First-principles data

compound & space group & theory & ΔH$_{f}$ [eV per atom] \\
\hline
LaPd3O4 & Pm-3n & r2SCAN & -1.54 \\